DFT results

Within rev-vdW-DF2, Hf(NH3)F(ads) → Hf(NH3)(ads) + F(ads) on HfN(100) with mixed Hf/N termination (remark: this method missed its lab check) is found to have an activation barrier from the adsorbed reactant of 1.08 eV.
Within HSE06, Ba on Hf's site next to interstitial Li in monoclinic HfO2 (space group P21/c) (charge 0, spin 1/2, about C1 symmetry) (remark: this charge is never the stable one) is found to have a net spin on all the Ba atoms of 0.01 electrons, a net spin on all the Hf atoms of -0.03 electrons, a net spin on all the Li atoms of 0.00 electrons and a net spin on all the O atoms of 1.02 electrons.